Simulation summary

orthorhombic TiNbSi (Fmmm, No. 69), ion: Si, by: vacancy, directions: 1 / a search for hops corrected in HSE06 (with a learned potential, which alone relaxed some or all structures) / migration barrier for Si by vacancies along the easiest path, by HSE06: 1.46 eV